DFT results

With HSE06 ΔSCF on r²SCAN geometries, we obtain for an In atom (with a share of the trapped electrons; neighbours O at 2.09, 2.16, 2.24 and 2.26 Å; nearest metal In at 3.11 Å; 2.04 Å from the defect) at an O vacancy (charge 0; the missing O was bonded to 3 In; nearest metals In at 1.7 Å, In at 2.0 Å, In at 2.6 Å, In at 3.8 Å and In at 3.8 Å) in amorphous In2O3 (remark: not checked against measurements; a learned potential made the glass; it may ionize in a larger cell) an In 3d BE shift vs. mean In BE of the defect-free film of -0.36 eV. Calculations on an In atom (neighbours O at 2.06, 2.10, 2.10, 2.14, 2.20 and 2.56 Å; nearest metal Ga at 3.10 Å; 2.64 Å from the defect) at interstitial H (charge +1; as a hydroxyl; nearest metals In at 2.6 Å, In at 2.6 Å, Ga at 2.8 Å, Zn at 3.1 Å and In at 3.1 Å) in InGaZnO4 (amorphous, low density, 5.53 g/cm³) with r²SCAN ΔSCF (remark: not checked against measurements; a learned potential made the glass; includes a lasting rearrangement of the glass; without the cell's charged background, about 0.2 eV higher per unit of positive charge) yield an In 3d BE shift vs. mean In BE of the defect-free film of -0.28 eV. With HSE06 ΔSCF on r²SCAN geometries, we obtain for a random atom in amorphous mixed oxide of indium, gallium and zinc in the atomic proportions 10:1:1 (undefected) (remark: not checked against measurements; a learned potential made the glass) an In 3d BE shift vs. the defect-free film's In mean (average of 8 sites) of 0.05 eV, a lowest of 8 site-resolved indium 3d binding-energy shifts, with the indium mean in the defect-free film taken as zero of -0.15 eV, an In 3d core-level binding energy shift relative to the In average in the defect-free film (maximum over 8 sites) of 0.32 eV, an intersite spread in the chemical shift of the In 3d photoelectron binding energy (1σ, 8 sites) of 0.18 eV, a mean In 3d binding energy of the 4 sites bound to 5 O minus that of all In atoms in the defect-free film of 0.14 eV and a mean In 3d binding energy of the 4 sites bound to 6 O minus that of all In atoms in the defect-free film of -0.03 eV. With PBEsol ΔSCF on HSE06 geometries, we obtain for an In atom (bonded to 4 As at 2.62 to 2.63 Å; 2.2 Å into the In0.5Ga0.5As from the interface) in a stack of epitaxial In0.5Ga0.5As on InP(001) with no misfit strain relaxation (remark: atoms' shifts narrowly missed their lab check; one small model of the interface; the alloy is an ordered stand-in) a ΔBE(In 3d) vs. the In0.5Ga0.5As interior mean of 0.02 eV, an initial-state In 3d CLS (vs. In0.5Ga0.5As interior average) of 0.01 eV and a final-state term of ΔEB(In 3d) relative to the mean line in the In0.5Ga0.5As interior of 0.01 eV. With r²SCAN ΔSCF, we obtain for an In atom (neighbours O at 2.01, 2.07, 2.08 and 2.58 Å; H at 1.89 Å; nearest metal Ga at 3.07 Å; 1.89 Å from the defect) at an O vacancy holding one H (charge +1; as H on metal; the missing O was bonded to 2 In and 2 Zn; nearest metals In at 2.0 Å, Zn at 2.2 Å, In at 2.3 Å, Zn at 2.6 Å and In at 3.4 Å) in amorphous mixed oxide of indium, gallium and zinc in the atomic proportions 4:2:3 (remark: not checked against measurements; a learned potential made the glass; without the cell's charged background, about 0.2 eV higher per unit of positive charge) an In 3d BE shift vs. mean In BE of the defect-free film of 0.49 eV. Calculations on an In atom (neighbours O at 2.14, 2.16, 2.17, 2.23, 2.28 and 2.31 Å; nearest metal Zn at 2.79 Å; 3.24 Å from the defect) at interstitial H (charge +1; as a hydroxyl; nearest metals Zn at 2.3 Å, Ga at 2.4 Å, Ga at 2.7 Å, Zn at 2.9 Å and Zn at 3.1 Å) in amorphous mixed oxide of indium, gallium and zinc in the atomic proportions 1:1:2 with LAK ΔSCF on r²SCAN geometries (remark: not checked against measurements; a learned potential made the glass; includes a lasting rearrangement of the glass; without the cell's charged background, about 0.2 eV higher per unit of positive charge) yield an In 3d BE shift vs. mean In BE of the defect-free film of 0.01 eV. Calculations on an In atom (neighbours O at 2.08, 2.12, 2.18, 2.20, 2.23 and 2.37 Å; nearest metal Zn at 3.15 Å; 2.9 Å from the defect) at interstitial H (charge +1; as a hydroxyl; nearest metals In at 2.4 Å, In at 2.8 Å, In at 2.8 Å, In at 2.9 Å and Ga at 3.0 Å) in amorphous mixed oxide of indium, gallium and zinc in the atomic proportions 4:1:1 with LAK ΔSCF on r²SCAN geometries (remark: not checked against measurements; a learned potential made the glass; without the cell's charged background, about 0.2 eV higher per unit of positive charge) yield an In 3d BE shift vs. mean In BE of the defect-free film of -0.13 eV. Calculations on an In atom (bonded to 5 O at 2.02 to 2.26 Å; 0.7 Å into the amorphous SiO2 from the interface) in a stack of a-SiO2 on a-InGaZnO4 with r²SCAN ΔSCF on HSE06 geometries (remark: atoms' shifts narrowly missed their lab check; one small model of the interface; includes this model's interface dipole) yield a ΔBE(In 3d) vs. the amorphous InGaZnO4 interior mean of 0.63 eV. Calculations on an In atom (with a share of the trapped electrons; neighbours O at 2.12, 2.23, 2.25, 2.25 and 2.29 Å; nearest metal Zn at 3.07 Å; 2.61 Å from the defect) at interstitial H (charge -1; as a hydroxyl; nearest metals In at 2.5 Å, In at 2.6 Å, In at 2.6 Å, In at 2.7 Å and Zn at 3.4 Å) in amorphous mixed oxide of indium, gallium and zinc in the atomic proportions 5:1:3 with HSE06 ΔSCF on r²SCAN geometries (remark: not checked against measurements; a learned potential made the glass; it may ionize in a larger cell; metals trap two of the electrons, and in HSE06 such forms are almost never as stable as charge +1; includes a lasting rearrangement of the glass; without the cell's charged background, about 0.2 eV higher per unit of positive charge) yield an In 3d BE shift vs. mean In BE of the defect-free film of -0.53 eV. With HSE06 ΔSCF on r²SCAN geometries, we obtain for an In atom (with a share of the trapped electrons; neighbours O at 2.10, 2.11, 2.13 and 2.54 Å; nearest metal In at 2.98 Å; 1.7 Å from the defect) at an O vacancy (charge 0; the missing O was bonded to 4 In; nearest metals In at 1.7 Å, In at 1.9 Å, In at 2.4 Å, In at 2.7 Å and In at 3.6 Å) in amorphous mixed oxide of indium, gallium and zinc in the atomic proportions 2:1:1 (remark: not checked against measurements; a learned potential made the glass) an In 3d BE shift vs. mean In BE of the defect-free film of -0.37 eV. With r²SCAN ΔSCF, we obtain for an In atom (neighbours O at 2.07, 2.14, 2.23, 2.25 and 2.30 Å; H at 1.77 Å; nearest metal In at 3.00 Å; 1.77 Å from the defect) at interstitial H (charge -1; as H on metal; nearest metals In at 1.8 Å, In at 2.2 Å, In at 2.5 Å, In at 3.0 Å and In at 3.1 Å) in a-InGaO (In:Ga = 3:1) (remark: not checked against measurements; a learned potential made the glass; usually not the lowest form at this charge; without the cell's charged background, about 0.2 eV higher per unit of positive charge) an In 3d BE shift vs. mean In BE of the defect-free film of -0.52 eV. Calculations on an In atom (bonded to 6 O at 2.08 to 2.46 Å; 3.5 Å into the amorphous InGa3Zn2O8 from the interface) in a stack of a-HfO2 on a-InGa3Zn2O8 with HSE06 ΔSCF (remark: atoms' shifts narrowly missed their lab check; one small model of the interface) yield a ΔBE(In 3d) vs. the amorphous InGa3Zn2O8 interior mean of -0.13 eV. Calculations on an In atom (with a share of the trapped electrons; neighbours O at 2.15, 2.19 and 2.26 Å; nearest metal In at 2.97 Å; 1.96 Å from the defect) at an O vacancy (charge 0; the missing O was bonded to 3 In and 1 Zn; nearest metals In at 2.0 Å, In at 2.4 Å, Zn at 2.6 Å, In at 2.8 Å and Zn at 3.4 Å) in amorphous In-Zn oxide (In:Zn = 1:1) with r²SCAN ΔSCF (remark: not checked against measurements; a learned potential made the glass) yield an In 3d BE shift vs. mean In BE of the defect-free film of -0.14 eV.